| crystal | symmetry | case | method | vacuum work function [eV] |
|---|---|---|---|---|
| WCo2Pt | I-4m2 | (100) surface, 3.7 Å film | r²SCAN | 4.80 |
| WPt8 | I4/mmm | (001) surface, 5.8 Å film | PBEsol | 5.53 |
| tetragonal MgY₂Se₃ (001) surface | I4/mmm, No. 139 | 8.6-Å-thick slab | LDA | 2.69 |
| orthorhombic TiV₅ (100) surface | Cmmm, No. 65 | 4.3-Å-thick slab | PBEsol | 4.40 |